Simulation summary

Formula & Space group & Case & Method & Remark & Result \\
\hline
cyclo[CCCHCHCHCH]* + O* → cyclo[CCCCHCHCH]* + OH* on Rh(100) & - & - & harmonic transition-state theory on rev-vdW-DF2 & this method missed its lab check on barriers & log10 of the forward rate coefficient in s⁻¹ per surface site at 200 °C, for unit coverages of the reactants 0.9; log10 of the forward rate coefficient in s⁻¹ per surface site at 300 °C, for unit coverages of the reactants 3.0; log10 of the forward rate coefficient in s⁻¹ per surface site at 400 °C, for unit coverages of the reactants 4.4; common logarithm of the rate constant of the back reaction in s⁻¹ per site, at 300 °C and unit coverages 12.7 \\
amorphous 1:1:2 indium-gallium-zinc oxide & - & O atom (bonded to 2 In, 1 Ga and 1 Zn; 3.41 Å from the defect) at interstitial H (charge -1; as a hydroxyl; nearest metals Zn at 2.4 Å, Zn at 2.5 Å, Zn at 2.6 Å, Zn at 2.7 Å and In at 2.8 Å) & DFT (r2SCAN) & such values missed their lab check; a learned potential made the glass; it may ionize in a larger cell; metals trap two of the electrons, and in HSE06 such forms are almost never as stable as charge +1 & ¹⁷O NMR quadrupolar coupling parameter C_Q 3.56 MHz; EFG tensor asymmetry 0.40 \\
non-crystalline In-Zn oxide of metal composition In:Zn = 5:1 & - & O atom (neighbours In at 2.11 Å (which has 5 O), In at 2.16 Å (6 O), In at 2.31 Å (6 O), In at 2.36 Å (6 O)), defect-free, quenched sample 3, 1 eV broadening, energy scale calibrated to ZnO's measured peak & r2SCAN with half a core hole & such values missed their lab check; a learned potential made the glass & O K-edge onset energy (σ = 0.25 Mb) 531.24 eV; centre of gravity of the oxygen K-edge X-ray absorption spectrum over 528–548 eV 538.11 eV; X-ray absorption peak energy E_p (O K edge, 1st of 2 peaks) 533.8 eV; energy of the 2nd of 2 maxima in the oxygen K-edge X-ray absorption spectrum 538.4 eV \\
amorphous SiOₓ with x = 1.75 (modelled as Si40O70) & - & reaction Si-O + HCl → Si-Cl + H-O of one molecule with one Si-O bond, lowest found in a search over such bonds & r2SCAN+rVV10 & this method missed its lab check on reaction energies; the glass is a bond-switching model & reaction energy relative to the gas-phase molecule and the pristine glass (negative = exothermic) -0.36 eV \\
Bi_4 on bare Si(100)-p(2×2) with tilted (buckled) dimers & - & lowest heaped or upright form & r2SCAN+rVV10 & - & shortest Bi-Bi internuclear distance in the cluster 3.01 Å; d_min(Si_surf) 2.68 Å; μ_spin(cluster), Hirshfeld 0.0 μB; cluster–substrate binding energy excluding the relaxation of the detached cluster (positive = bound) 6.67 eV \\
dimolybdenum carbide & No. 60 & In_Mo, rich limits set by the pure elements or spontaneous vacancies, ignoring other compounds & DFT (r2SCAN) & not checked against measurements & dissolution energy of In from bulk In (Mo-rich) 2.60 eV; dissolution energy of In from bulk In (C-rich) 2.35 eV \\
aqueous cleavage of the Ga-N bond of [Ga(OH)3-NH2]⁻ (a cluster model of GaN in an alkali) by F⁻ & - & 3 further explicit waters, etchant at 1 mol/L, a path on which the metal first binds the new group & r2SCAN-D4/SMD//B3LYP-D4 & this method missed its lab check; the change with temperature is unreliable; continuum solvation is poor at so high a charge; the metal has fewer neighbors than in many solids, so may react far more easily than its film; the metal may hold too few waters; ωB97M-V's barriers on metals are below measured ones & log₁₀(k_TST/s⁻¹) per bond (80 °C, [etchant] = 1 M) 6.8 \\
amorphous 1:4:1 indium-gallium-zinc oxide & - & O atom (neighbours Ga at 1.84 Å (which has 4 O), Ga at 1.88 Å (5 O), Ga at 1.93 Å (5 O)), defect-free, quenched sample 8, 1 eV broadening, energy scale calibrated to ZnO's measured peak & r2SCAN with a full core hole & not checked against measurements; a learned potential made the glass & maximum cross-section σ_max of the 1st of 2 O K-edge absorption peaks 1.20 Mb; oxygen K-edge photoabsorption cross section at peak 2 of 2 0.80 Mb \\
monoclinic hafnium dioxide & No. 14 & V_O-Al_Hf associate, on the O site with 3 Hf neighbours at a mean 2.08 Å, net spin 1 μB at charge +2 and 0 μB at charge +1, in a metastable form at charge +1 & DD-r2SCAN & such values missed their lab check & effective phonon energy ħΩ in charge state +2, along the +2/+1 configuration coordinate 21 meV; relaxation energy in charge state +1, from the equilibrium geometry of charge state +2 1.71 eV; dimensionless Huang–Rhys coupling constant S for the defect relaxing in charge state +1 from its charge +2 geometry 52; effective phonon energy ħΩ in charge state +1, along the +2/+1 configuration coordinate 30 meV; full width at half maximum of the emission band at 0 K for electron capture at charge +2 0.50 eV \\
hydroxylated (0001) surface of α-Al2O3 with a bridging OH density of 15.3 nm⁻² & - & O atom (in C4H10AlO3; bonded to H, O and Al; donating an H bond to O) of the adsorbed product of the step O-AlEt2* + O3 → O-AlEt(CH2CH2-OOOH)* (earlier: AlEt3 monomer binds at O-H and loses Et as C2H6), coverage 0.73 per nm² & r2SCAN ΔSCF on r2SCAN+rVV10 geometries & not checked against measurements; the product may have lower forms & O 1s initial-state shift vs O bound to O in gaseous O3 -2.00 eV \\
TiN & Fm-3m & Be migration by the interstitial mechanism & DFT (r2SCAN) & - & Bader charge of Be in the lowest-energy configuration 1.65 e; magnetic moment of Be in the lowest-energy state 0 μB; ΔV_rel (ground state) 8.4 Å^3; d_min(Be-N) in the lowest-energy configuration 1.70 Å; d_min(Be-Ti) in the lowest-energy configuration 2.14 Å \\
bare Au(111) & - & ordered monolayer of the phosphonic acid C7H9O3P (R-PO(OH)2 → RPO3H* + ½ H2, R = benzyl) & BEEF-vdW on rev-vdW-DF2 geometries & this kind of calculation missed its lab check; without the herringbone reconstruction & most stable coverage by energy per molecule (among 3.43, 3.92 and 4.58) 3.43 molecules/nm² \\
the gas-phase ion-pair formation e⁻ + Hf(OMe)4(py) → Hf(OMe)4⁻ + pyridine⁺ + e⁻ & - & py: pyridine & B2GP-PLYP-D3(BJ)//ωB97X-D3(BJ) & not checked against measurements & reaction threshold energy from thermochemistry at 0 K 10.67 eV \\
elementary step AlClI* + * → AlCl* + I* on Ni2Al3(10-11) with Al termination & - & - & harmonic transition-state theory on r2SCAN+rVV10//rev-vdW-DF2 & the same calculation in rev-vdW-DF2 missed its lab check on barriers & log10 of the forward rate coefficient in s⁻¹ at 200 °C 11.9; log10 of the forward rate coefficient in s⁻¹ at 300 °C 11.9; log10 of the forward rate coefficient in s⁻¹ at 400 °C 11.9; common logarithm of the rate constant of the back reaction in s⁻¹ per site, at 300 °C and unit coverages 5.9 \\
protonolysis reaction Hf(CH3O)3F(g) + CH3OH(g) → Hf(CH3O)4(g) + HF(g) & - & - & transition-state theory with Eckart tunneling on r2SCAN-D4//ωB97X-D3(BJ) & the same calculation in ωB97M-V missed its lab check on rates; in ωB97M-V at 300 °C it's limited by the products' separation, so only an upper bound & log10 of the high-pressure-limit rate constant (cm³ molecule⁻¹ s⁻¹) at 100 °C -17.8; log10 of the high-pressure-limit rate constant (cm³ molecule⁻¹ s⁻¹) at 200 °C -16.3; log10 of the high-pressure-limit rate constant (cm³ molecule⁻¹ s⁻¹) at 300 °C -15.4; log10 of the high-pressure-limit rate constant (cm³ molecule⁻¹ s⁻¹) at 400 °C -14.8 \\
amorphous 3:2:1 indium-gallium-zinc oxide & - & O atom (bonded to 3 In; 3.81 Å from the defect) at interstitial H (charge +1; as a hydroxyl; nearest metals Zn at 2.4 Å, Ga at 2.5 Å, Zn at 2.5 Å, In at 2.9 Å and In at 3.1 Å) & DFT (r2SCAN) & not checked against measurements; a learned potential made the glass; without the cell's charged background, about 0.2 eV higher per unit of positive charge; with the core hole its sign may differ & initial-state O 1s core-level binding energy shift relative to the O average in the defect-free film -1.05 eV; initial-state chemical shift of the O 1s XPS binding energy from the same atom's defect-free value 0.11 eV \\